First-principles data

According to r2SCAN, kesterite-type SnZnCu2Se4 has a magnetization M of 0.0 μB/atom.
At the r2SCAN level, OsSi4P4 (#1) shows a magnetization M of 0.0 μB/atom.
According to r2SCAN, Pd5HfTe2 (#139) has a magnetization M of 0.0 μB/atom.
At the r2SCAN level, CdLi6Ge3Te2Se4S4 (#7) shows a magnetization M of 0.0 μB/atom.
According to HSE06, Ga6Li3N7 (#166) has a magnetization M of 0.0 μB/atom.
At the r2SCAN level, Pb8LiK7O12 (#1) shows a magnetization M of 0.0 μB/atom.
According to r2SCAN, CsRhO2 (P63/mmc) has a magnetization M of 0.0 μB/atom.
At the r2SCAN+rVV10 level, In4K5I9 (#139) shows a magnetization M of 0.0 μB/atom.
According to r2SCAN+rVV10, Sc3Li2RbO6 (#194) has a magnetization M of 0.0 μB/atom.
According to r2SCAN, Os6Th2Sr2NaSi6 (#139) has a magnetization M of 0.0 μB/atom.
According to r2SCAN+U, MnPb2O6 (#136) has a magnetization M of 0.3 μB/atom.
According to r2SCAN+rVV10, AcPb2Br2F5 (#194) has a magnetization M of 0.0 μB/atom.
According to r2SCAN, SrB4N5H (P21/c) has a magnetization M of 0.0 μB/atom.
According to r2SCAN, UNa4O5 (#87) has a magnetization M of 0.0 μB/atom.
According to r2SCAN, VSb2 (#140) has a magnetization M of 0.0 μB/atom.
According to r2SCAN+rVV10, AlCaSrLiO4 (#4) has a magnetization M of 0.0 μB/atom.
According to r2SCAN, Zn4Pd7Hf4 (#215) has a magnetization M of 0.0 μB/atom.
According to r2SCAN+rVV10, VMg3S4 (#166) has a magnetization M of 0.0 μB/atom.
At the r2SCAN+rVV10 level, MgRb2SiTe2Se2 (#18) shows a magnetization M of 0.0 μB/atom.
According to r2SCAN, Pm2SiO4Se (#57) (remark: 4f moments left out) has a magnetization M of 0.0 μB/atom.
According to r2SCAN+rVV10, InAgOF2 (#62) has a magnetization M of 0.0 μB/atom.
According to r2SCAN, Zr6Tl3N4 (#194) has a magnetization M of 0.0 μB/atom.
According to r2SCAN+rVV10, Mg30SiTe32 (#8) has a magnetization M of 0.0 μB/atom.
At the r2SCAN+rVV10 level, W6ThSe6S2 (#148) shows a magnetization M of 0.0 μB/atom.
At the r2SCAN level, Al4NiFe4Mn (#160) shows a magnetization M of 0.0 μB/atom.
At the r2SCAN level, Mo7Al5N14 (#63) shows a magnetization M of 0.0 μB/atom.
At the HSE06 level, Cr2ZnO5 (#63) shows a magnetization M of 0.0 μB/atom.
At the r2SCAN level, Ni6Zn3Al2Ge3 (Ia-3) shows a magnetization M of 0.0 μB/atom.
According to r2SCAN, Mo3Ge2Si4 (#69) has a magnetization M of 0.0 μB/atom.
According to r2SCAN+D4, Rh2BiTe3 (#164) has a magnetization M of 0.0 μB/atom.
At the r2SCAN level, K2TiGeO5 (P4/nmm) shows a magnetization M of 0.0 μB/atom.
At the r2SCAN+rVV10 level, W13Ta13TiMnO77 (#146) shows a magnetization M of 0.0 μB/atom.